Simulation summary

Crystal; Case; Theory; Remark; Result
bare W(110); "reaction MoCl5 → MoCl4* + Cl* at a full inhibitor layer of pyrrole (bound by pyrrole → C4H4N* + ½ H2; 4.7 per nm²), 1.48 nm² cell"; rev-vdW-DF2//r2SCAN+rVV10; not checked against measurements; E(adsorbed products) − E(separated reactants) -0.81 eV
reaction Rh(EtCp)* → Rh(cyclo[C(CHCH3)CHCHCHCH])* + H* on Rh(111) precovered with 3.0 I per nm²; in-plane cell area 1.01 nm²; r2SCAN+rVV10//rev-vdW-DF2; "this method puts whole depositions too far uphill; the slab's lower magnetic state isn't used"; reaction energy for separately adsorbed reactants and products -0.29 eV
*CH3N → *CH2N + *H over Mo(110); -; rev-vdW-DF2; not checked against measurements; reaction energy for separately adsorbed reactants and products -0.17 eV
reaction Ta(N(CH3)2)3(NH)* → Ta(N(CH3)2)3N* + H* on N-terminated ε-TaN(10-11); -; RPBE//rev-vdW-DF2; this method puts whole depositions too far uphill; reaction energy for separately adsorbed reactants and products -0.76 eV
cyclo[CH(SiCl3)CHCHCHCH](a) → Cp(a) + SiCl3(a) step on a CoSi2(111) slab with Si termination; -; r2SCAN+rVV10//rev-vdW-DF2; not checked against measurements; reaction energy for separately adsorbed reactants and products -0.98 eV
scission of surface-bound C2H5 into surface-bound CH3 and CH2 on Ru(10-15); -; rev-vdW-DF2; not checked against measurements; reaction energy for separately adsorbed reactants and products -0.28 eV
clean Si(001)-(2×1) surface; reaction AsH3(g) → AsH2* + H* (dissociative adsorption) at the two atoms of one dimer (bare Ge and bare Ge), A = 2.36 nm² per surface cell; HSE06-D3(BJ)//r2SCAN+rVV10; not checked against measurements; ΔE_rxn from the separated reactants to the product -1.95 eV
MoO2(HBr)(NH2)Br_ads → MoO2(NH2)Br_ads + HBr_ads on Mo2N(001) (β phase, Mo/N surface termination); -; RPBE//rev-vdW-DF2; this method puts whole depositions too far uphill; reaction energy for separately adsorbed reactants and products -0.07 eV
dissociation step SiH2SiH2(a) → 2 SiH2(a) on IrSi(011) with an outermost Si layer (cell edges b < a < c); -; r2SCAN+rVV10//rev-vdW-DF2; "not checked against measurements; an adsorbate has partly split; a pose with a barely broken bond is lower"; reaction energy for separately adsorbed reactants and products -1.01 eV
loss of one I atom from adsorbed SiF3I to the surface, forming SiF3* and I*, on Si-terminated WSi2(112) in the tetragonal phase; -; optB88-vdW//rev-vdW-DF2; not checked against measurements; reaction energy for separately adsorbed reactants and products -1.47 eV
the reaction CH3CH(CH2)NC* + O* → CH3C(CH2)NC* + OH* on Ni(111); -; rev-vdW-DF2; not checked against measurements; reaction energy for separately adsorbed reactants and products -0.08 eV
the reaction Al(CH3CH(CH2)CH3)2(Cp)* → Al(CH3CH(CH2)CH3)2* + (Cp)* on Al/Sc-terminated Al3Sc(111); -; optB88-vdW//rev-vdW-DF2; this method puts whole depositions too far uphill; reaction energy for separately adsorbed reactants and products -1.14 eV
AlCl* and CH3CH(CH2)CH3* formation from Al(CH3CH(CH2)CH3)Cl* on the CoAl(110) surface terminated by aluminum and cobalt; -; rev-vdW-DF2; this method puts whole depositions too far uphill; reaction energy for separately adsorbed reactants and products -0.19 eV
a-SiO2 with a surface OH coverage of 4.1 per nm²; "reaction O-H* + MoCl5 → O-MoCl4* + HCl at a full inhibitor layer of phenylphosphonic acid (bound by PhPO3H2 + OH* → PC6H6O3* + H2O; 3.4 per nm²), less one molecule per cell,, A = 1.45 nm² per cell"; HSE06-D3(BJ)//r2SCAN+rVV10; "not checked against measurements; one patch of a glass that a learned potential made; the slab has a lower form"; reaction energy between isolated reactants and isolated products -0.05 eV
splitting of adsorbed CH2NH2 into adsorbed CH2NH and one hydrogen adatom on the silicon-terminated (210) face of HfSi (axis lengths b < c < a); -; rev-vdW-DF2; not checked against measurements; reaction energy for separately adsorbed reactants and products -0.19 eV
glassy HfO2; reaction Hf-O + H2O → Hf-OH + H-O of one molecule with one Hf-O bond, for cleavage of one 2.08 Å bond selected for a low transition-state energy, where the attacked Hf has 6 O neighbors and the departing O has 3 Hf neighbors, with angles of 106° and 147° to the bond at that O; PBE0-D3(BJ) on r2SCAN+rVV10 geometries; "the same calculation in r2SCAN+rVV10 missed its lab check on reaction energies; a learned potential made the glass; other bonds change too; the search is unsure in glasses with a metal; the attacked bond doesn't fully break"; ΔE_rxn (vs. free molecule + empty glass, negative = favourable) -0.80 eV